Calculated properties

| Formula | Space group | System | Method | Remark | CQ(⁵⁹Co) [MHz] |
|---|---|---|---|---|---|
| ordered Hf0.5Zr0.5O2 | Pc | Co incorporated on the Hf sublattice (Co(Hf)), polar orthorhombic phase, Hf and Zr in alternate (001) planes, charge -1, spin 2, about C1 symmetry, nucleus: Co with 6 O at 1.86 to 2.22 Å, part of the defect and with the most spin | PBEsol on HSE06 geometries | not checked against measurements | 157 |